Simulation summary

HSE06 run on CsCl-type CoSi finished: electronic DOS in a window of about ±0.4 eV centered on the Fermi energy = 0.103 states/eV per atom, electron spin polarization in an energy window around EF = 43.86 %, largest single-site spin moment (m_max) = 1.079 Bohr magnetons
PBEsol run on body-centered tetragonal Ga finished: electronic DOS in a window of about ±0.4 eV centered on the Fermi energy = 0.387 states/eV per atom
r²SCAN run on Ta2NbN3 in Amm2, no. 38, neutral niobium vacancy defect (Vac_Nb), 30-atom cell finished: electronic DOS in a window of about ±0.4 eV centered on the Fermi energy = 0.182 states/eV per atom
HSEsol run on Ni2Si in P-62m, no. 189 (remark: doubtful: it relaxed to a cell whose proportions differ from the given one's by over 8%) finished: electronic DOS in a window of about ±0.4 eV centered on the Fermi energy = 0.175 states/eV per atom
HSE12s run on Ti2NbIn in Fm-3m finished: electronic DOS in a window of about ±0.4 eV centered on the Fermi energy = 0.744 states/eV per atom
PBEsol run on Pd2Au in I4/mmm, no. 139, neutral interstitial boron (B_i), 27-atom cell finished: electronic DOS in a window of about ±0.4 eV centered on the Fermi energy = 0.995 states/eV per atom
r²SCAN run on CoAu2Cu3Sn6 in P3m1, no. 156, copper-site nickel (Ni_Cu) (next to 1 Co, 1 Cu and 6 Sn), 1 in 9 finished: electronic DOS in a window of about ±0.4 eV centered on the Fermi energy = 0.415 states/eV per atom
r²SCAN+rVV10 run on Y2CrMoCSi2 in Cm, no. 8, chromium-site vanadium, 1 in 4 finished: electronic DOS in a window of about ±0.4 eV centered on the Fermi energy = 0.366 states/eV per atom